## VPt₃Zn₂, (110)-oriented slab, approximately 8 Å in thickness, {110}-oriented with respect to the parent tetragonal axes
r2SCAN results
work function: 4.9 eV